DFT results

Q: What does DFT (PBEsol) give for GeSiO4 [I4_1md]?
A: The static k value is 13.1.

Task: estimate the DFT (PBEsol) result for NiFe3Si4 [R3].
Answer: electronic density of states near the Fermi level (within about 0.2 eV) 0.496 states/eV per atom, spin polarization near the Fermi level -54.61 %, largest on-site spin moment 0.652 Bohr magnetons, MAE per atom (> 0 for easy axis) -0.014 meV/atom, volumetric magnetocrystalline anisotropy K_mc (positive for easy axis, negative for easy plane) -0.204 MJ/m³ and orbital contribution to the magnetic moment of the most magnetic element 0.016 Bohr magnetons

Q: What does DFT (PBEsol) give for hexagonal close-packed Mg (biaxial ε_∥ = +2%, (0001) plane) (remark: doubtful: the k-mesh, or the interpolation on it, may be too coarse; without LO-TO splitting)?
A: The highest Γ-point phonon frequency is 255 cm-1.
In the lab, unstrained Mg (hcp, P63/mmc) shows a highest zone-centre phonon of 7.23 THz (290 K, Γ3+ mode, from force-constant fit to measured phonon data).

Q: What does DFT (PBEsol) give for Ni12PdFe3 [P4/mmm]?
A: The net magnetization is 1.01 μ_B/atom.